## Mn adatom at a close-packed Cu(100) step
transition-state theory on r2SCAN+rVV10 results
remark: this method missed its lab check on barriers
per-path rate constant for adatom hopping on the terrace at 25 °C: 180000 s⁻¹
per-path rate constant for adatom hopping on the terrace at 100 °C: 5.3e+06 s⁻¹
per-path rate constant for adatom hopping on the terrace at 250 °C: 2.4e+08 s⁻¹
per-path rate constant for adatom hopping on the terrace at 400 °C: 2e+09 s⁻¹